SnZnS3 in R-3 was studied in LDA, where its electron band mass equals 0.12 m₀.

monoclinic NbAlO4 in C2/m was studied in PBEsol (remark: doubtful), where its electron band mass equals 1.29 m₀.

PbGe4SiN8 in I-4 was studied in PBEsol, where its electron band mass equals 0.19 m₀.

BaHfAs2O8 in P-3m1 (on the lattice of BaHfP2O8) was studied in AM05, where its electron band mass equals 0.47 m₀.

GaCrF6 in P3 was studied in PBEsol, where its electron band mass equals 4.17 m₀.

ScCa2BaO4F in I4/mcm was studied in r²SCAN, where its electron band mass equals 0.88 m₀.

Within r²SCAN, LaAuSe2 in Pnnm is found to have an electron band mass of 0.40 m₀.

Within PBEsol, AlIn5P6 in Pm (+2.25% (010) biaxial strain) is found to have an electron band mass of 0.06 m₀.

Bi4Sr4K2RbCs in I4mm (+0.8% (001) biaxial strain) was studied in PBEsol, where its electron band mass equals 0.16 m₀.

Sr2Ta2O7 in Cmc21 (-0.75% uniaxial strain along [010]) was studied in r²SCAN, where its electron band mass equals 0.76 m₀.

Within r2SCAN+rVV10, CHF3 in P63 (P = 8 GPa) is found to have an electron band mass of 2.24 m₀.

stannite-type ZnAg2GeS4 was studied in r²SCAN, where its electron band mass equals 0.18 m₀.

B5H9 in I4mm was studied in optB88-vdW, where its electron band mass equals 0.98 m₀.

Within HSE03, C10F4N4S4 in P21/c (constrained to the C10H4N4S4 lattice) is found to have an electron band mass of 2.39 m₀.

Within OFR2, Cd2Ge3O8 in C2/m is found to have an electron band mass of 0.23 m₀.

GaAgS2 in P3m1 (+1.5% strain applied along the [11-20] axis) was studied in r²SCAN (remark: doubtful: the cells may differ in a second way, such as a distortion that only some of them made, so their differences needn't come from the stated change), where its electron band mass equals 0.36 m₀.

Within optB88-vdW, AgAuZnSiS4 in I-4 (-1% biaxial strain in the (001) plane) is found to have an electron band mass of 0.18 m₀.

Within PBEsol, MgGaSiN3 in Cc (+2% biaxial strain in the (001) plane, other dimensions held) is found to have an electron band mass of 0.29 m₀.

Within PBEsol, Cd5OTe4 in I-4m2 (P = 0.5 GPa) is found to have an electron band mass of 0.05 m₀.

C8H14O4 in P1 was studied in SOGGA11 (remark: doubtful), where its electron band mass equals 7.64 m₀.

Within TPSS, SnZnCdSe4 in I-4 is found to have an electron band mass of 0.13 m₀.

Hg2Cs2Te3 in C2/m was studied in r²SCAN, where its electron band mass equals 0.42 m₀.

Within PBEsol, Cd2Cu4SiGeS8 in Amm2 is found to have an electron band mass of 0.13 m₀.

YBaSe2F in P4/mmm was studied in PBEsol, where its electron band mass equals 0.30 m₀.

C4H4N6S2 in C2/c was studied in rVV10 (remark: doubtful: two programs disagree under rVV10), where its electron band mass equals 5.70 m₀.

Within PBEsol, RhAgCs2Cl6 in Fm-3m is found to have an electron band mass of 0.41 m₀.

Within PBEsol, Ge3SnHf2O9 in P4/mmm (P = 1.5 GPa) (remark: doubtful) is found to have an electron band mass of 0.28 m₀.

Within HSE06+D3(BJ), C6H16Al2Cl4N2 in P-1 (at 1.5 GPa) (remark: doubtful: the cell isn't fully relaxed) is found to have an electron band mass of 0.85 m₀.

Within r2SCAN+D3(BJ), Sr2TeI2 in P-3m1 is found to have an electron band mass of 0.50 m₀.

Within HSE06, K2NiF4-type Ca2GeO4 in I4/mmm (-0.75% biaxial strain in the (001) plane) is found to have an electron band mass of 0.41 m₀.

SnO in I4/m (+2.4% biaxial strain in the (100) plane) was studied in r2SCAN+rVV10, where its electron band mass equals 0.71 m₀.

C6H6O7 in P212121 (P = 0.5 GPa) was studied in rVV10 (remark: doubtful), where its electron band mass equals 5.67 m₀.